Ni3BBrO8 (R-3m), start: HSE06 by spin-polarised G0W0 from HSE06 => energy of the lowest unoccupied d state relative to the CBM (G0W0 on HSE06) 1.70 eV
orthorhombic dicobalt silicide, reaction: uptake_S by the RPA on a reaction (on r2SCAN's orbitals) => energy released on reaction with solid S (RPA) 0.89 eV per S atom